First-principles data

[HSE06//r2SCAN+rVV10] initially adsorbate-free monoclinic HfO2(001) (restructured, HBr uptake of 0.9 molecules nm⁻²), surface unit cell of 1.05 nm²: shift of the vacuum level from the unmodified surface, relative to the potential deep in the slab = -0.28 eV
[RPBE//r2SCAN+rVV10] α-cristobalite SiO2(101) with 4.9 single silanols per nm², after replacing 1.2 OH per nm² by F, 1.63 nm² cell: shift of the vacuum level from the unmodified surface, relative to the potential deep in the slab = 0.14 eV
[rev-vdW-DF2//r2SCAN+rVV10] Si(111):H, one H on each top Si atom, after substituting Br for 0.9 H per nm², surface unit cell of 1.15 nm² (remark: r2SCAN+rVV10 missed its lab check on level shifts): shift of the vacuum level from the unmodified surface, relative to the potential deep in the slab = 0.19 eV
[rev-vdW-DF2//r2SCAN+rVV10] initially bare (110) surface of rutile TiO2 after exchanging 7.8 oxygen atoms per square nanometer for 2 fluorine atoms apiece, surface unit cell of 1.15 nm² (remark: a rebuilt layer, which a real surface needn't reach; sensitive to the slab's thickness): shift of the vacuum level from the unmodified surface, relative to the potential deep in the slab = 1.36 eV
[RPBE//r2SCAN+rVV10] fluorinated α-Al2O3(0001), with 15.3 bridging F per nm², after replacing 2.9 O per nm² by 2 F each, surface unit cell of 1.37 nm² (remark: a rebuilt layer, which a real surface needn't reach): shift of the vacuum level from the unmodified surface, relative to the potential deep in the slab = 1.01 eV
[RPBE//r2SCAN+rVV10] initially bare monoclinic ZrO2(-111), after replacing 5.3 O per nm² by 2 Br each, 1.33 nm² cell (remark: a rebuilt layer, which a real surface needn't reach): shift of the vacuum level from the unmodified surface, relative to the potential deep in the slab = 1.87 eV
[r2SCAN+rVV10] otherwise bare amorphous InGaZnO4 slab carrying 12.0 adsorbed HCl per nm², surface unit cell of 1.16 nm² (remark: a rebuilt layer, which a real surface needn't reach; one patch of a glass that a learned potential made): shift of the vacuum level from the unmodified surface, relative to the potential deep in the slab = 0.44 eV
[HSE06//r2SCAN+rVV10] 4H-SiC(0001), with one H on each top Si atom, after replacing 1.0 H per nm² by F, 0.98 nm² cell (remark: on the hexagonally stacked one of this polytype's two terraces; r2SCAN+rVV10 missed its lab check on level shifts): shift of the vacuum level from the unmodified surface, relative to the potential deep in the slab = 0.20 eV
[r2SCAN+rVV10] β-phase Si3N4(0001) with 6.0 NH2 and 6.0 NH per nm² and 0.7 HCl per nm² adsorbed on it, surface unit cell of 1.50 nm²: shift of the vacuum level from the unmodified surface, relative to the potential deep in the slab = 0.84 eV
[RPBE//r2SCAN+rVV10] initially bare AlN(10-10), after replacing 2.2 N per nm² by 3 Cl each, 0.93 nm² cell: shift of the vacuum level from the unmodified surface, relative to the potential deep in the slab = 1.75 eV
[HSE06//r2SCAN+rVV10] Si0.5Ge0.5(100)-(2×1):H surface (one H on each dimer atom) with 6.5 O per nm² then adsorbed, surface unit cell of 1.23 nm² (remark: a rebuilt layer, which a real surface needn't reach; one random arrangement of the alloy; r2SCAN+rVV10 missed its lab check on level shifts): shift of the vacuum level from the unmodified surface, relative to the potential deep in the slab = 0.29 eV
[HSE06//r2SCAN+rVV10] MgO(100) from a bare start, with 0.7 O per nm² substituted, each by 2 F, surface unit cell of 1.41 nm²: shift of the vacuum level from the unmodified surface, relative to the potential deep in the slab = 0.43 eV